Simulation summary

When CCO/Pt(111) is calculated with rev-vdW-DF2 (remark: this method missed its lab check), the formation energy (against CH4(g), H2O(g) and H2(g)) is 2.95 eV.
When one extra H2O molecule (intact or dissociated into two OH groups) in amorphous In-Ga-Zn-O (In:Ga:Zn = 1:3:6) (at a site beside a void where it rests at charge 0 as two hydroxyls, with O bonded to Ga at 1.86 Å, Ga at 1.90 Å, and O bonded to Zn at 1.97 Å, Zn at 2.04 Å, Zn at 2.07 Å, Fermi level at the conduction band minimum, against water vapour) is calculated with DFT-r2SCAN (remark: a learned potential made the glass; not checked against measurements, and a related check on crystals missed; without dispersion; one site in one model), the formation energy (charge 0) is -1.89 eV.
When Ti(CH3CH(CH3)OH)(CH3CH(CH3)O)2(NH2) adsorbed on N/Ti-terminated TiN(100) is calculated with optB88-vdW//rev-vdW-DF2 (remark: the same calculation in rev-vdW-DF2 missed its lab check), the formation energy (against Ti(s), CH4(g), H2O(g), NH3(g) and H2(g)) is -0.40 eV.
We ran DFT-r2SCAN on the O-site N dopant in amorphous InGaZnO (In/Ga/Zn = 2/3/1) (mean over sites, Fermi level at the conduction band minimum, against ½N2 and ½O2) (remark: a learned potential made the glass; not checked against measurements, and a related check on crystals missed; a single hole may be bound too weakly) and found that its formation energy (charge 0) is 4.66 eV.